r²SCAN gives rhombohedral Al<sub>2</sub>C<sub>3</sub>N<sub>6</sub> in R-3c, no. 167 a V/N of 11 Å3/atom.
r2SCAN+U and HSE06 predicts that trigonal FeYTeO<sub>6</sub> in P-31c, no. 163 has an ε<sub>s</sub> of 14.
r²SCAN gives cubic CrCu<sub>3</sub>S<sub>4</sub> in P-43m, no. 215 (600 K) a heat-carrier mean free path (median) of 47 nm, a median v<sub>g</sub> of heat-carrying phonons of 2.1 km/s and a median τ of heat-carrying phonons of 21 ps.
r²SCAN gives monoclinic TiTe<sub>2</sub>O<sub>6</sub> in P2<sub>1</sub>/c, no. 14 an ε<sub>s</sub> of 25.